Compound; Space group; Case; Method; Remark; Substitution energy [eV]
Y3Rh3In2; P6_3/mcm, hexagonal; Sn_In, 1 in 8; BEEF-vdW; doubtful: it includes the strain energy of another functional's geometry; -0.18